Task: estimate the MACE-MPA-0+D3(BJ) (machine-learned potential) result for ordered In<sub>0.75</sub>Ga<sub>0.25</sub>As (space group Amm2).
Answer: volume 27.3 Å³ per atom

Q: What does DFT (PBEsol) give for WMo<sub>2</sub> (space group Fmmm)?
A: The density of states within about 0.2 eV of the Fermi level is 0.573 states/eV per atom and the mean Fermi velocity is 7.324 10⁵ m/s.

Q: What does DFT (PBE) give for a (0 1 0) slab of BiSc<sub>2</sub>N<sub>3</sub> (space group Immm) (9.6 Å thick film)?
A: The surface energy is 0.34 J/m².

Q: What does HSEsol give for a neutral Ga-site vacancy (VGa) (site 1 of 2) in ScGa<sub>2</sub>Al<sub>3</sub>N<sub>6</sub> (space group Cm) (36 atoms/cell)?
A: The calculated widest gap near the Fermi level is 2.285 eV, the calculated gap between filled and empty levels is 0.784 eV, the net spin moment of the cell is 3 μB and the largest spin moment on one atom is 0.539 μB.

Q: What does DFT (r2SCAN) give for MgCd3O4 (space group Cmc21)?
A: The mean electron effective mass is 0.19 electron masses.

Task: estimate the PBE+D3(BJ) result for AlGa<sub>3</sub>SeS<sub>3</sub> (space group P3m1).
Answer: lattice constant a 3.635 Å, lattice constant c 15.71 Å, density 3.798 g/cm³, mean distance to the nearest neighbour 2.377 Å and mean distance from Al to its 4 nearest neighbours 2.374 Å

Q: What does WC give for a (1 1 0) slab of zincblende Si<sub>0.5</sub>Ge<sub>0.5</sub> (space group F-43m) (9.8 Å layer with hydrogen surface passivation)?
A: The electron affinity is 3.51 eV.

Q: What does DFT-LDA give for Y<sub>6</sub>GaB<sub>2</sub>Pb (space group P4/mmm)?
A: The volume is 23.5 Å³ per atom.

Task: estimate the DFT-LDA result for wurtzite BeO (space group P63mc).
Answer: calculated band gap 7.57 eV
Measurements on it find a band gap of 10.6 eV.

Task: estimate the TPSS result for a (1 0 0) slab of BAl<sub>2</sub>As<sub>2</sub>Sb (space group Imm2) (3.9 Å thick film) (remark: doubtful: it includes the strain energy of another functional's geometry).
Answer: surface energy 0.58 J/m²

Q: What does SevenNet-0 (machine-learned potential) give for the (100) surface of Cu3Al (space group Pmmn) (6.4 Å film)?
A: The surface energy is 1.18 J/m².

Task: estimate the PBEsol+D3(BJ) result for a (11-20) slab of Al<sub>2</sub>CS (space group R3m) (6.9 Å thick film) (remark: doubtful: it includes the strain energy of another functional's geometry).
Answer: surface energy 1.58 J/m²

Task: estimate the DFT (PBE) result for a (0 0 1) slab of nickel (Ni) (10.6 Å thick film) (remark: doubtful).
Answer: density of states at the Fermi level 1.682 states/eV per atom

Q: What does DFT (PBE) give for As-site Si (SiAs) in InGaNAs (space group Pmm2) (ε<sub>biaxial</sub> = -2%, strain plane (100) in the ordered-cell basis, Si doping level 12.5%)?
A: The density of states within about 0.4 eV of the Fermi level is 0.165 states/eV per atom.

Q: What does DFT (PBE) give for a neutral Zr vacancy (6-fold site) in Zr3Hf3N8 (space group Imm2) (28-atom cell, from the pure elements)?
A: The formation energy is 10.86 eV.

Task: estimate the SevenNet-0 (machine-learned potential) result for the (11-20) surface of ZnGeN2 (space group R3m) (9.7 Å film).
Answer: surface energy 1.04 J/m²